{"compound": "ordered Hf0.5Zr0.5O2", "space_group": "P21, No. 4", "system": "Zr_Hf, in the growth that favours it most", "method": "r2SCAN with HSE06 band edges", "remark": "further charges may be stable", "defect formation energy ΔHD,q (q = 0, EF = EV) [eV]": -0.01}
{"compound": "monoclinic C2MnO6", "space_group": "P21/c, No. 14", "method": "r2SCAN+U", "RMS atomic displacement (O, a axis, 298 K) [Å]": 0.073, "√⟨u_b²⟩ of O at 298 K [Å]": 0.112, "rms vibrational amplitude of oxygen in the c direction at 298 K [Å]": 0.082}
{"compound": "FePt2", "space_group": "I4/mmm", "method": "r2SCAN + SOC", "m_orb(Fe) for M ∥ c [μB]": 0.055, "m_orb(Pt) for M ∥ c [μB]": 0.066, "iron orbital moment m_orb for S ∥ a [μB]": 0.058, "platinum orbital moment m_orb for S ∥ a [μB]": 0.071}
{"compound": "tetragonal CrPd4V", "space_group": "P4/mmm, No. 123", "method": "r²SCAN", "ρλ along the worst axis [×10⁻¹⁶ Ω m²]": 28.2}
{"compound": "Ba5Bi2P", "space_group": "Pnma", "method": "r2SCAN+rVV10", "dNN(Ba–P) [Å]": 3.17, "dNN(Ba–Bi) [Å]": 3.60}
{"compound": "monoclinic AlAuCl6K2", "space_group": "C2, No. 5", "system": "Au-197 Mossbauer data", "method": "r2SCAN+rVV10", "quadrupolar splitting for Au [mm/s]": -4.49, "electric field gradient Vzz at Au [×10²¹ V/m²]": -42.3, "ηQ(Au)": 0.00}
{"compound": "SrMg2AuZn", "space_group": "I4mm", "method": "r²SCAN", "electric field gradient Vzz at Au [×10²¹ V/m²]": -14.8, "ηQ(Au)": 0.00, "absolute value of eQV_zz/h at the gold nucleus [MHz]": 196, "position of the highest-frequency peak in the gold NQR spectrum [MHz]": 98.0}
{"compound": "MoSi2(001) on trigonal SiO2(01-11)", "method": "r2SCAN+rVV10", "remark": "this method failed a lab check: work of separation", "W_sep [J m⁻²]": 1.31}
{"compound": "orthorhombic ordered InAs0.75P0.25", "space_group": "Pmm2, No. 25", "method": "HSE06 + SOC", "carrier concentration n = p in the undoped material at 300 K [per cm³]": 1.4e+13}
{"compound": "monoclinic Au2Ca8Rh", "space_group": "C2/m, No. 12", "system": "Au-197 Mossbauer data", "method": "r²SCAN", "quadrupolar splitting for Au [mm/s]": 0.86, "electric field gradient Vzz at Au [×10²¹ V/m²]": 7.43, "ηQ(Au)": 0.77}
{"compound": "hexagonal AuPdPtZn3Zr3", "space_group": "P-6, No. 174", "system": "Au-197 Mossbauer data", "method": "r²SCAN", "quadrupolar splitting for Au [mm/s]": 2.10, "electric field gradient Vzz at Au [×10²¹ V/m²]": 19.8, "ηQ(Au)": 0.00}
{"compound": "rhombohedral Co8LaY3", "space_group": "R3m, No. 160", "method": "r2SCAN + SOC", "magnetic anisotropy energy density [MJ/m³]": -0.012, "magnetic anisotropy ΔE [meV per magnetic atom]": -0.0018}
{"compound": "orthorhombic CoFe3", "space_group": "Cmmm, No. 65", "method": "r²SCAN", "stiffness coefficient c22 [GPa]": 313}
{"compound": "monoclinic Cl4CoLiNa", "space_group": "C2, No. 5", "method": "r2SCAN+U+rVV10 shifted to the HSE06 gap", "calculated E_onset − Eg [eV]": 0.25}
{"compound": "tetragonal BiCa5Ge2", "space_group": "I4/mcm, No. 140", "method": "r²SCAN", "bismuth 6p occupation number per atom": 4.9, "mean energy of the filled bismuth 6p states measured from the valence band edge [eV]": -2.50}
{"compound": "BiOI(001) on ZnRh2O4(100)", "method": "r2SCAN+rVV10", "W_sep [J m⁻²]": 0.62, "dipole potential step across the interface [eV]": -0.41}
{"compound": "tetragonal Au4Mg3Pd", "space_group": "P4/mmm, No. 123", "method": "r²SCAN", "electric field gradient Vzz at Au [×10²¹ V/m²]": -9.69, "ηQ(Au)": 0.01}
{"compound": "monoclinic Bi14Mo5O36", "space_group": "C2, No. 5", "system": "V_O, site 4c at 0.12 0.78 0.02", "method": "DD-RSH-CAM", "remark": "further charges may be stable", "trap level Et − Ev (+1/0) [eV]": 3.38, "trap depth Ec − Et (+1/0) [eV]": 0.93}
{"compound": "rhombohedral Au3In7La", "space_group": "R-3c, No. 167", "system": "Au-197 Mossbauer data", "method": "r²SCAN", "quadrupolar splitting for Au [mm/s]": -0.99, "electric field gradient Vzz at Au [×10²¹ V/m²]": -9.04, "ηQ(Au)": 0.44}
{"compound": "tetragonal AlCo2Ir2Mn2Si", "space_group": "P-4m2, No. 115", "method": "r2SCAN + SOC", "magnetic anisotropy energy density [MJ/m³]": -1.10, "magnetic anisotropy ΔE [meV per magnetic atom]": -0.17}
{"compound": "monoclinic In3PtSr3", "space_group": "C2/m, No. 12", "method": "r²SCAN", "electric field gradient Vzz at Pt [×10²¹ V/m²]": -15.9, "ηQ(Pt)": 0.11}
{"compound": "monoclinic Ge2NiTi2", "space_group": "C2/m, No. 12", "method": "r²SCAN", "stiffness coefficient c15 [GPa]": 2.7, "stiffness coefficient c25 [GPa]": 6.3, "stiffness coefficient c35 [GPa]": 6.9}
{"compound": "monoclinic HoO4Ta", "space_group": "C2/c, No. 15", "system": "Zr_Ho, in the growth that favours it most", "method": "r2SCAN with HSE06 band edges", "remark": "further charges may be stable", "defect formation energy ΔHD,q (q = 0, EF = EV) [eV]": 0.85}
{"compound": "wurtzite CdSe", "space_group": "P63mc", "system": "Cr on Cd's site", "method": "DD-RSH-CAM", "0–0 transition energy for electron capture starting from charge state +1 [eV]": 1.87, "E_rel (e⁻ capture at q = +1) [eV]": 0.44, "mean energy of the phonons coupled to electron capture by a center of charge +1 [meV]": 23, "photoluminescence peak energy for radiative recombination of a conduction-band electron with the defect in charge state +1 [eV]": 1.43, "spectral width of the emission at T = 300 K (e⁻ capture, initial q = +1) [eV]": 0.37}
{"compound": "Ni3Sn4(001) on MnPt(001)", "method": "r2SCAN+rVV10", "W_sep [J m⁻²]": 3.46}
{"compound": "rhombohedral O12Sc6W", "space_group": "R-3, No. 148", "system": "Cl_O, site 18f at 0.02 0.18 0.88, in the growth that favours it most", "method": "r2SCAN with HSE06 band edges", "remark": "further charges may be stable", "defect formation energy ΔHD,q (q = +1, EF = EV) [eV]": -1.37}
{"compound": "monoclinic HfO7Si2Sn", "space_group": "C2, No. 5", "system": "vanadium atom occupying a hafnium lattice site", "method": "r2SCAN with HSE06 band edges", "photoluminescence linewidth at 300 K for recombination of a valence-band hole with the defect in charge state -2 [eV]": 0.71}
{"compound": "Ni0.375Mg0.625TiO3", "space_group": "R-3, No. 148", "system": "chemically disordered alloy", "method": "r2SCAN+U", "net spin magnetization [μB per atom]": 0.00}
{"compound": "Bi2O2Te(112) on BaMoO4(101)", "method": "r2SCAN+rVV10", "dipole potential step across the interface [eV]": 1.32}
{"compound": "tetragonal BrGdO", "space_group": "P4/nmm, No. 129", "method": "r2SCAN + SOC", "m_orb(Gd) for M ∥ c [μB]": 0.018, "gadolinium orbital moment m_orb for S ∥ a [μB]": 0.016}
{"compound": "trigonal C2PdRb2", "space_group": "P-3m1, No. 164", "system": "at 300 K", "method": "r²SCAN", "frequency ω at which the normalized cumulative κL of 100 nm grains reaches 50% [cm-1]": 102, "frequency ω at which the normalized cumulative κL of 100 nm grains reaches 90% [cm-1]": 394}
{"compound": "tetragonal Hf2IrMn", "space_group": "P4/mmm, No. 123", "method": "r²SCAN", "electric field gradient Vzz at Hf [×10²¹ V/m²]": 0.87, "absolute value of eQV_zz/h at the hafnium nucleus [MHz]": 71.3, "position of the highest-frequency peak in the hafnium NQR spectrum [MHz]": 15.3}